{"compound": "bare monoclinic HfO2(-111)", "system": "intact adsorbed AlMe3, coverage 0.76 per nm²", "method": "r²SCAN on r²SCAN+rVV10 geometries", "adsorbate-induced VL shift vs. the surface before adsorption [eV]": 0.25}
{"compound": "cubic diamond (C)", "system": "V_{C}–Mg_{C} complex, total magnetic moment 3 μB for q = -1 and 2 μB for q = -2", "method": "r2SCAN meta-GGA", "remark": "the spin is unsure; such values missed their lab check", "reorganisation energy λ for q = -1, starting at the q = -2 equilibrium geometry [eV]": 0.08, "HR factor, q = -1, starting at the q = -2 geometry": 1.1, "1D effective phonon energy ħΩ, charge -1, -1/-2 CCD [meV]": 74, "reorganisation energy λ for q = -2, starting at the q = -1 equilibrium geometry [eV]": 0.10, "HR factor, q = -2, starting at the q = -1 geometry": 1.3, "1D effective phonon energy ħΩ, charge -2, -1/-2 CCD [meV]": 74}
{"compound": "indium gallium oxide (amorphous, 1 In per 5 Ga)", "system": "In atom (neighbours O at 2.08, 2.10, 2.10, 2.17 and 2.38 Å; nearest metal Ga at 3.05 Å; 4.98 Å from the defect) at an O vacancy holding one H (charge 0; as H on metal; the missing O was bonded to 1 In and 2 Ga; nearest metals Ga at 1.8 Å, Ga at 2.2 Å, In at 2.2 Å, Ga at 2.9 Å and Ga at 3.3 Å)", "method": "r2SCAN meta-GGA", "remark": "not checked against measurements; a learned potential made the glass; it may ionize in a larger cell; this method's Ga and In couplings were 30 to 70% too small in two measured radicals; the isotropic part lacks core polarization; this form is never the stable one in HSE06", "A_iso(¹¹⁵In) [MHz]": 212, "principal ¹¹⁵In hyperfine coupling constant of least magnitude [MHz]": 208, "intermediate-magnitude principal value of the ¹¹⁵In hyperfine tensor [MHz]": 209, "principal value of A(¹¹⁵In) with the largest magnitude [MHz]": 218}
{"compound": "ligand-exchange pathway from RhCl3 + GeH4 to RhHCl2 + GeH3Cl in the gas phase", "method": "CCSD(T)//ωB97X-D3(BJ)", "remark": "not checked against measurements; a ground state's spin is unsure; a lower saddle may exist; its basis overbinds saddles with such heavy atoms, so the barrier is probably too low", "H(TS) − ΣH(isolated starting reactants) at 298 K for step 2 of 2 on the singlet path [kJ/mol]": -91.1}
{"compound": "hexagonal La2O3", "space_group": "P-3m1", "system": "Si on La's site next to interstitial O, charge +2, spin 1/2, about Cs symmetry, nucleus: O with 1 O at 1.32 Å and 5 La at 2.58 to 3.20 Å, 1.32 Å from the atom with the most spin", "method": "r²SCAN on HSE06 geometries", "electric quadrupole interaction constant eQV_zz/h of O-17 [MHz]": -14.2, "net spin within the atom's Voronoi cell [electrons]": 0.340}
{"compound": "beta-Si3N4", "system": "point defect Rh_{Si}, charge -1, spin 1, about C1 symmetry, nucleus: Si with 4 N at 1.68 to 1.77 Å, 2.85 Å from the atom with the most spin", "method": "DD-PBE0 on HSE06 geometries", "net spin within the atom's Voronoi cell [electrons]": 0.005}
{"compound": "Q³ α-cristobalite SiO2(101) surface (4.9 SiOH nm⁻²)", "system": "band of the rock of CH3 bonded to Si (the highest in wavenumber of 3 such; 3 modes per cell) at the reacting site before the step O-SiMe3* + ZnEt2 → O-ZnEt* + SiMe3Et (earlier: SiMe3(NMe2) binds at O-H and loses NMe2 as HNMe2), computational cell 1.6 nm² in area", "method": "r²SCAN+rVV10", "remark": "such values missed their lab check in r2SCAN+rVV10", "intensity-weighted mean harmonic frequency [1/cm]": 857, "harmonic wavenumber after deuteration (H → D) [1/cm]": 751}
{"compound": "reaction Ru(dmpd)2* → Ru(dmpd)* + dmpd* on Ru(10-15) precovered with 5.9 NH per nm²", "system": "1.69 nm² cell, dmpd: 2,4-dimethylpentadienyl", "method": "RPBE//rev-vdW-DF2", "remark": "the layer rearranges into a higher form than its reference, and a lower one may exist; the search may have missed a lower arrangement of the layer; DFT didn't follow the whole path; the reactant is unbound in this method, so this means little; the top lies below the separated reactants or products", "activation barrier relative to the adsorbed reactant [eV]": -0.08}
{"compound": "CH2C(O)CHCC(ads) on Rh(100)", "method": "rev-vdW-DF2", "minimum adsorbate–surface C–Rh distance [Å]": 1.98, "minimum adsorbate–surface O–Rh distance [Å]": 2.02, "maximum C-C bond length within the adsorbate [Å]": 1.49, "maximum C-H bond length within the adsorbate [Å]": 1.10, "C-O bond length of the adsorbed species [Å]": 1.32}
{"compound": "amorphous In-Ga-Zn oxide (In:Ga:Zn = 4:1:1)", "system": "O atom (of a hydroxyl; neighbours In at 2.21 Å (which has 6 O), In at 2.25 Å (6 O), In at 2.30 Å (6 O); H at 1.018 Å; 1.02 Å from the defect) at interstitial H (charge +1; as a hydroxyl; nearest metals In at 2.5 Å, In at 2.6 Å, In at 2.6 Å, In at 2.7 Å and Ga at 2.8 Å), 1 eV broadening, energy scale calibrated to ZnO's measured peak", "method": "LAK with a full core hole on r²SCAN geometries", "remark": "not checked against measurements; a learned potential made the glass", "O K-edge XAS peak cross-section (1st of 2 peaks) [Mb]": 0.89, "O K-edge absorption cross section at the 2nd of 2 peaks [Mb]": 1.24}
{"compound": "α-Al2O3", "system": "point defect Cu_{i}, μ_tot(q = 0) = 1 μB, μ_tot(q = -1) = 0 μB, q = -1 in a metastable atomic configuration", "method": "DD-r²SCAN", "remark": "one charge is never the lowest (negative U)", "mass-weighted displacement ΔQ between charge states 0 and -1 [amu^½ Å]": 6.49, "largest single-atom relaxation between charge states 0 and -1 [Å]": 0.66}
{"compound": "β-Ga2O3", "space_group": "C2/m", "system": "Ca on Ga's site next to a vacancy of O, charge 0, spin 1/2, on the O site with 3 Ga at a mean 1.91 Å and the Ga site with 6 O at a mean 2.00 Å, about C1 symmetry, nucleus: O with 3 Ga at 1.85 to 1.97 Å, 3.28 Å from the atom with the most spin", "method": "r²SCAN on HSE06 geometries", "remark": "this charge is never the stable one", "electric quadrupole interaction constant eQV_zz/h of O-17 [MHz]": 4.61, "net spin within the atom's Voronoi cell [electrons]": 0.024}
{"compound": "organosilicate glass (SiCOH) with CH3/Si = 1 (Si22C22O33H66 model)", "system": "reaction Si-CH3 + H2S → Si-SH + CH4 of one molecule with one Si-CH3 bond, one bond selected for low E_product, r = 1.85 Å, θ(Si–C–X) = 111°/111°/112°, nearest neighbors of attacked Si: 2 O and 2 C, of leaving C: 3 H and 1 Si", "method": "r²SCAN+rVV10", "remark": "this method missed its lab check on reaction energies; the glass is a bond-switching model", "net reaction energy (zero at infinitely separated molecule and glass, byproduct evolved as free gas, exothermic negative) [eV]": -0.81}
{"compound": "wurtzite AlN", "space_group": "P63mc", "system": "Os on Al's site, charge -1, spin 1, about C3v symmetry, nucleus: Al with 4 N at 1.82 to 1.90 Å, 3.14 Å from the atom with the most spin, mean of 6 alike", "method": "HSE06 hybrid DFT", "remark": "the isotropic part lacks core polarization", "smallest-magnitude principal component of A(²⁷Al) [MHz]": 7.55, "intermediate-magnitude principal component of A(²⁷Al) [MHz]": 9.32, "largest-magnitude principal value of the ²⁷Al hyperfine tensor [MHz]": 10.1}
{"compound": "O vacancy with added H near the amorphous ZrO2/amorphous Al2O3 interface", "system": "within non-crystalline Al2O3, 0.9 Å from interface no. 1", "method": "HSE06 hybrid DFT", "remark": "one site in one model; the glass itself may hold the carrier; a nearby site is lower; a lower state of another sort isn't counted; this method missed its lab check", "thermodynamic charge-state transition energy (+1/0) measured from the valence band top of amorphous ZrO2 [eV]": 4.66}
{"compound": "clean TiN(100) surface", "system": "surface Ti atom (bonded to 5 N, and to Cl of the adsorbate; level with the adsorbate-free surface's top heavy atom; one of 3 alike) beside intact adsorbed GaCl3, coverage = 0.86/nm2", "method": "PBEsol ΔSCF on r²SCAN+rVV10 geometries", "remark": "its lab check passed, but had no case like this; partly dissociated, with a bond stretched by over 18%; its calibration, in a metal, may not carry over; at best metastable, as a reacted form is lower", "Ti 2p3/2 BE (vs. EF, one-point calibration to experiment) [eV]": 454.99}
{"compound": "(010) surface of NiSi (indexed in Pnma with b as the shortest axis), initially clean, following adsorption of 7.1 nitrogen atoms per nm²", "system": "reaction 1/2 N2(g) → N(surface), periodic surface cell, 1.13 nm² in area", "method": "RPBE//r²SCAN+rVV10", "remark": "not checked against measurements; a rebuilt layer, which a real surface needn't reach; the starting surface has a lower form", "integral reaction energy at this coverage, averaged from zero coverage [eV]": -0.54, "mean reaction energy between 3.5 nm⁻² and this coverage [eV]": -0.62}
{"compound": "InGaZnO4", "space_group": "P2/m", "system": "Si_{Ga}–N_{O} complex, ordered-cation model, O site with local environment Ga×2, Zn×2, mean 2.03 Å, N↑ − N↓ equivalent to 1 μB at q = +3 and 0 μB at q = +2", "method": "HISS + one-dimensional multiphonon theory with HSE06 coupling", "remark": "the pair isn't bound at some charges; such values missed their lab check badly, and real capture can be far faster", "σn (direct multiphonon, 300 K, q = +3) [cm²]": 2.8e-15}
{"compound": "aqueous conversion of [Sb(C2H4NO2)2(OH)(H2O)] (distorted pentagonal pyramidal, singlet, ligand bound by 2 amine N and 2 carboxyl O) to [Sb(C2H4NO2)2(OH)] (seesaw, singlet, ligand bound by 2 amine N and 1 carboxyl O)", "system": "balanced by liquid water; ligand, in any protonation state: glycinate", "method": "LC-ωPBE-D3(BJ)/SMD//B3LYP-D4 with no outer waters", "remark": "not checked against measurements", "change in standard Gibbs free energy at 25 °C [kJ/mol]": -8.1}
{"compound": "a Si vacancy near the interface of Si2N2O on Si(001)", "system": "3.5 Å into the Si from interface 1, at a site bonded to 4 Si, Fermi level at the VBM of Si, against Si", "method": "HISS", "remark": "one site in one model; not checked against measurements", "formation energy, charge state -2 [eV]": 6.95, "formation energy, charge state -3 [eV]": 8.94}
{"compound": "GaN(110) surface", "space_group": "F-43m", "system": "19.1 Å slab model cleaved across an interlayer gap of 1.59 Å, relaxed with (1×1) periodicity, each face ending in Ga and N, Ga atom 1.56 Å deeper than the atom nearest the vacuum", "method": "r2SCAN meta-GGA", "outward relaxation relative to the bulk-terminated position [Å]": 0.05, "magnitude of the lateral shift from the unrelaxed bulk position [Å]": 0.01, "net Bader charge [e]": 1.60, "minimum Ga-N distance [Å]": 1.938}
{"compound": "indium zinc oxide (amorphous, 5 In per 1 Zn)", "system": "O atom (neighbours In at 2.11 Å (which has 5 O), In at 2.25 Å (6 O), In at 2.30 Å (5 O), In at 2.34 Å (6 O); 2.25 Å from the defect) at an O vacancy (charge +2; the missing O was bonded to 4 In; nearest metals In at 2.3 Å, In at 2.7 Å, In at 2.7 Å, In at 2.8 Å and In at 3.4 Å), broadened by 1 eV, energy scale aligned to the experimental peak of ZnO", "method": "r²SCAN with half a core hole", "remark": "not checked against measurements; a learned potential made the glass", "O K-edge XAS peak cross-section (1st of 2 peaks) [Mb]": 1.39, "O K-edge absorption cross section at the 2nd of 2 peaks [Mb]": 0.88}
{"compound": "aqueous cleavage of the In-O bond of In(OH)2(H2O)-OSn(OH)3 (a cluster model of an oxide of In, Ga, Zn or Sn, such as IGZO or ITO) by HF2⁻", "system": "+3 explicit H₂O, c(etchant) = 1 mol/L, metal first coordinates the entering group, alternative to the most favorable path found", "method": "ωB97M-V/SMD//B3LYP-D4", "remark": "this method missed its lab check; the metal has fewer neighbors than in many solids, so may react far more easily than its film; the metal may hold too few waters; ωB97M-V's barriers on metals are below measured ones; forms with a further bridge, which can be much lower, were left out", "Gibbs free energy barrier at 25 °C (largest rise from the reactants or any preceding minimum) [kJ/mol]": 54.5}
{"compound": "B diffusion along a Σ9 symmetric tilt grain boundary in bcc Mo with (221) boundary plane and [1-10] tilt axis", "method": "DFT (PBEsol)", "remark": "the same calculation in r2SCAN missed its lab check", "Q along [1-10] (formation + migration) [eV]": 1.50, "Q along [11-4] (formation + migration) [eV]": 2.33, "change in diffusion activation energy from bulk to boundary (direction of lowest activation energy) [eV]": 0.27, "minimum Qgb plus segregation energy, relative to lattice diffusion [eV]": -2.64}
{"compound": "monoclinic ZrO2", "system": "point defect Bi_{Zr}, total magnetic moment 1 μB for q = 0 and 0 μB for q = -1", "method": "r2SCAN meta-GGA", "remark": "one charge is never the lowest (negative U)", "mass-weighted displacement ΔQ between charge states 0 and -1 [amu^½ Å]": 1.26, "largest single-atom relaxation between charge states 0 and -1 [Å]": 0.11}
{"compound": "reaction [Mn(CH2N5)(H2O)5]⁺(aq) ⇌ [Mn(CH2N5)(OH)(H2O)4](aq) + H⁺(aq)", "system": "ligand, in any protonation state: 5-aminotetrazolate", "method": "LC-ωPBE-D3(BJ)/SMD//B3LYP-D4 with no outer waters and a literature proton hydration energy", "remark": "the same calculation in ωB97M-V/SMD missed its lab check; the method's mean absolute error on like measurements is 4.1 log units", "pK_a at 25 °C": 14.6}
{"compound": "Si(100)-(2×1) with 0.5 ML NH2 and 0.5 ML H (one of each on every dimer, NH2 all on one side of the row)", "system": "band of the rock of CH3 bonded to Si (mixed with the antisymmetric Si-C stretch of CH3 bonded to Si; the 2nd highest in wavenumber of 3 such; 2 modes per cell) at the reacting site after the step N-H* + SiMe3(NMe2) → N-SiMe3* + HNMe2, computational cell 1.2 nm² in area", "method": "r²SCAN+rVV10", "remark": "the product may have lower forms", "contrib. of named motion to band [%]": 68}
{"compound": "HfZrO4", "space_group": "Pc", "system": "Ti_{Hf}–Al_{Hf} complex, polar orthorhombic phase, Hf and Zr in alternate (001) planes, charge -2, spin 1/2, about C1 symmetry, nucleus: Zr with 7 O at 2.05 to 2.24 Å, 3.39 Å from the atom with the most spin", "method": "HSE06 hybrid DFT", "remark": "not checked against measurements", "quadrupolar coupling constant of ⁹¹Zr [MHz]": 15.8, "electric field gradient asymmetry parameter": 0.73}
{"compound": "the first intermediate in the aqueous oxidation of the Si-Si bond of SiF3-SiH2SiH3 (a cluster model of silicon) by H2O2", "system": "3 further explicit waters, etchant at 1 mol/L, multistep oxidation; at this point: adduct", "method": "B3LYP-D4/C-PCM", "silicon–silicon separation along the bond to the leaving group [Å]": 2.339, "Si-O bond length (entering group) [Å]": 2.054, "entering group–reaction centre–leaving group bond angle [degrees]": 87}
{"compound": "Sn substituting for Ru at the Σ3 (111)[1-10] symmetric tilt grain boundary in CsCl-type RuAl", "system": "3.24 solute atoms per nm²", "method": "r²SCAN + Landauer transport", "remark": "this method missed its lab check on pure metals' clean boundaries; the solute hardly binds there; the solute's site lies off the boundary plane; may not be converged", "additional specific resistance due to the solute [fΩ m²]": 0.31, "area-specific resistance [fΩ m²]": 1.81, "average electron reflection coefficient [%]": 71.5, "ballistic Landauer conductance per unit area [×10¹⁵ S/m²]": 0.3953}
{"compound": "indium gallium oxide (amorphous, 2 In per 1 Ga)", "system": "In atom (bonded to 6 O at 2.12 to 2.36 Å), pristine structure from quench run 4", "method": "r2SCAN meta-GGA", "remark": "such values missed their lab check, which had only other elements; a learned potential made the glass", "¹¹⁵In NMR quadrupolar coupling parameter C_Q [MHz]": -164, "quadrupolar asymmetry parameter ηQ": 0.52}
{"compound": "Hf_Si point defect near the HfO2/Si(001) interface", "system": "1.3 Å into the Si from interface 2, the lower (001) face of Si against HfO2, at a site bonded to 4 Si", "method": "HSE06 hybrid DFT", "remark": "one site in one model; a metastable level; includes a wider rearrangement of the stack; its depth differs with its charge; includes rebonding", "mass-weighted displacement ΔQ between charge states +1 and 0 [amu^½ Å]": 32.5}